DFT results

r²SCAN run on tetragonal Au2Cd2Pb [I4/mmm] finished: magnetic moment = 0.0 μB per atom
r²SCAN run on triclinic barium pyrovanadate [P-1] finished: magnetic moment = 0.0 μB per atom